Simulation summary

Task: estimate the HISS result for Cu_Zr in monoclinic ZrO2 (total magnetization (μB): 3 for q = +2, 2 for q = +1) (remark: the same atoms are lower as another defect; the spin is unsure; such values missed their lab check).
Answer: effective phonon energy (charge +2, along the +2/+1 configuration coordinate) 34 meV, relaxation energy (charge +1, from the geometry of charge +2) 1.47 eV, Huang Rhys factor (charge +1, from the geometry of charge +2) 35, effective phonon energy (charge +1, along the +2/+1 configuration coordinate) 38 meV and emission width at 0 K (electron capture at charge +2) 0.60 eV

Task: estimate the r²SCAN result for Rh solute atom at the Σ3 (111) symmetric tilt grain boundary about [1-10] in fcc Cu (one impurity atom per 0.66 nm²) (remark: not checked against measurements).
Answer: free-surface segregation energy from a substitutional site in bulk Cu (negative if bound) (solute at its most stable site on either fracture surface) 0.11 eV

Q: What does r2SCAN-D4/SMD//B3LYP-D4 give for the aqueous oxidation of the Si-H bond of SiH(GeH3)2-H (a cluster model of SiGe) by peracetic acid (3 further explicit waters, etchant at 1 mol/L, one-step oxidation) (remark: this method missed its lab check)?
A: The Gibbs energy of the transition state relative to the separated reactants (Si-O forms, H-O forms, Si-H breaks, O-O breaks and H transfer, 25 °C) is 86.5 kJ/mol.

Task: estimate the RPBE//rev-vdW-DF2 result for CH3OH* → CH3O* + H* on EtCp-precovered Ir(211) (1.6 EtCp/nm²) (slab area 1.82 × 10⁻¹⁴ cm² per cell) (remark: the clean surface's cell may differ in width).
Answer: energy of the transition state less that on the clean surface, both relative to the gas 0.05 eV

Task: estimate the LAK on r2SCAN geometries result for a Zn atom (bonded to 4 O; 3.66 Å from the defect) at an O vacancy (charge +2; the missing O was bonded to 1 In and 3 Zn; nearest metals Zn at 2.3 Å, Zn at 2.3 Å, Zn at 2.5 Å, In at 2.5 Å and Zn at 3.1 Å) in amorphous In-Zn oxide (In:Zn = 1:3) (remark: such values missed their lab check; a learned potential made the glass; includes a lasting rearrangement of the glass).
Answer: quadrupole coupling C_Q of ⁶⁷Zn 22.5 MHz

Task: estimate the transition-state theory on rev-vdW-DF2//r2SCAN+rVV10 result for the reaction Ga(C2H5)3(g) → Ga(C2H5)2* + C2H5* (dissociative adsorption; Ga(C2H5)2 goes to the N atom and C2H5 to the Al atom) at two bonded surface atoms (bare Al and bare N) on AlN(11-20) (clean surface) (simulation box cross-sectional area: 1.07 nm2) (remark: r2SCAN+rVV10 missed its lab check on barriers; a lower path may exist).
Answer: log10 of the rate constant of crossing the barrier in s⁻¹ (from the adsorbed state, 1100 °C) 11.3, log10 of the rate constant of crossing the barrier in s⁻¹ (from the adsorbed state, 1350 °C) 11.5 and log10 of the rate constant of crossing the barrier in s⁻¹ (from the adsorbed state, 1600 °C) 11.7

Q: What does harmonic transition-state theory on r2SCAN+rVV10//rev-vdW-DF2 give for the reaction Ru(tmm)(CO)3* → Ru(tmm)(CO)2* + CO* on Ru(0001) precovered with 7.5 CO per nm² (1.59 nm² cell, tmm: trimethylenemethane) (remark: the same calculation in rev-vdW-DF2 missed its lab check on clean surfaces' barriers; an earlier saddle may be higher; may be too fast, as any rise to the separated fragments isn't counted)?
A: The log10 of the forward rate constant in s⁻¹ (200 °C) is 12.0, the log10 of the forward rate constant in s⁻¹ (300 °C) is 12.2, the log10 of the forward rate constant in s⁻¹ (400 °C) is 12.3 and the log10 of the reaction probability per collision from the gas (300 °C, if the layer doesn't block it) is 0.0.

Task: estimate the HSE06-D3(BJ)//r2SCAN+rVV10 result for the reaction O-Si(OMe)3* + H2O → O-Si(OH)(OMe)2* + MeOH (co-reactant's ligand exchange; following O-H* + Si(OMe)4 → O-Si(OMe)3* + MeOH; the grafted Si is bonded to one O of the surface) on α-cristobalite SiO2(101) surface with 4.9 single silanol groups/nm² (simulation box cross-sectional area: 1.63 nm2) (remark: r2SCAN+rVV10 missed its lab check on barriers; a higher saddle may lie on the way).
Answer: activation barrier (from the adsorbed state) 1.36 eV, transition-state energy (relative to the separated reactants) 0.60 eV and reverse barrier (from the adsorbed products) 1.02 eV

Q: What does r2SCAN ΔSCF give for an O atom (neighbours Ga at 1.85 Å (which has 4 O), Ga at 1.97 Å (5 O), In at 2.07 Å (4 O)) in amorphous In-Ga-O with In:Ga = 1:5 (quenched structure 7, no defects) (remark: not checked against measurements; a learned potential made the glass)?
A: The core-level O 1s binding-energy shift (relative to its element's mean in the defect-free film) is 0.22 eV.

Task: estimate the DD-r2SCAN result for Mg on C's site next to a vacancy of C in C [Fd-3m] (net spin 1 μB at charge +1 and 0 μB at charge 0) (remark: the spin is unsure; may be a broken-symmetry spin state).
Answer: transition level above valence band (+1/0) 0.45 eV and transition level below conduction band (+1/0) 5.13 eV

Q: What does rev-vdW-DF2 give for the reaction Ni(Me-amd)2(g) + 8 H2O(g) → Ni(s) + 4 CO2(g) + 4 HCN(g) + 15 H2(g) (Me-amd: N,N'-dimethylacetamidinate) (remark: this method missed its lab check, putting depositions too far uphill)?
A: The electronic reaction energy is 10.34 eV, the reaction free energy with each gas at 1 bar (200 °C) is -0.94 eV, the reaction free energy with each gas at 1 bar (300 °C) is -2.65 eV and the reaction free energy with each gas at 1 bar (400 °C) is -4.39 eV.

Q: What does HSE06//r2SCAN+rVV10 give for the reaction HBr(g) → HBr(surface, split or whole) on initially clean GaN(10-10) with 1.0 adsorbed HBr molecules per nm² (periodic surface cell, 0.99 nm² in area) (remark: not checked against measurements)?
A: The mean reaction energy (from zero up to this coverage) is -3.06 eV.

Q: What does transition-state theory on HSE06-D3(BJ)//r2SCAN+rVV10 give for the reaction Si2H6(g) → Si2H5* + H* (dissociative adsorption) at two top atoms that face each other across a trough (bare Si and bare Si) on Si(110) surface with its remaining dangling bonds terminated by H (slab model with a 1.25 nm² lateral cell) (remark: r2SCAN+rVV10 missed its lab check on barriers; a barrierless path may exist)?
A: The log10 of the rate constant of crossing the barrier in s⁻¹ (from the adsorbed state, 1000 °C) is 11.5.

Task: estimate the LAK on r2SCAN geometries result for an O atom (bonded to 1 In, 1 Ga and 1 Zn; 3.60 Å from the defect) at interstitial H (charge -1; as H on metal; nearest metals Zn at 1.6 Å, Ga at 1.7 Å, Zn at 3.0 Å, Ga at 3.2 Å and In at 3.3 Å) in amorphous InGaZnO4 (cooled at 3 K/ps) (remark: such values missed their lab check; a learned potential made the glass; usually not the lowest form at this charge).
Answer: quadrupole coupling C_Q of ¹⁷O 4.91 MHz

Task: estimate the r2SCAN with half a core hole result for an O atom (neighbours In at 2.12 Å (which has 6 O), In at 2.15 Å (5 O), In at 2.18 Å (6 O)) in amorphous In-Zn oxide (In:Zn = 5:1) (defect-free, quenched sample 1, 1 eV broadening, energy scale calibrated to ZnO's measured peak) (remark: not checked against measurements; a learned potential made the glass).
Answer: peak cross-section of the O K-edge absorption (1st of 2 peaks) 1.23 Mb and peak cross-section of the O K-edge absorption (2nd of 2 peaks) 0.80 Mb

Q: What does r²SCAN give for a Zn atom (bonded to 4 O; 2.57 Å from the defect) at interstitial H (charge -1; as a hydroxyl; nearest metals Ga at 2.4 Å, Zn at 2.6 Å, Zn at 2.7 Å, Zn at 3.1 Å and Ga at 3.2 Å) in amorphous Ga-Zn-O with Ga:Zn = 2:1 (remark: not checked against measurements; a learned potential made the glass; metals trap two of the electrons; without the cell's charged background, about 0.2 eV higher per unit of positive charge; with the core hole its sign may differ)?
A: The initial-state Zn 1s binding-energy shift (relative to its element's mean in the defect-free film) is -0.19 eV and the initial-state Zn 1s binding-energy shift (relative to the same atom without the defect) is 0.25 eV.